Calculated properties

formula, case, method, remark, shortest bond from adsorbate O to surface Ta [Å]
"AlMe2(OiPr) adsorbed on bare θ-TaN(0001), ending in Ta", "undissociated, 1.12 molecules/nm²", vdW-DF2, "the surface is metastable, as it has a lower form; at best metastable, as a reacted form is lower in r2SCAN+rVV10", 2.11